As4BaCrK5 (Cc, #9) was studied in GGA-PBE, where its ΔHf equals -0.48 eV/atom.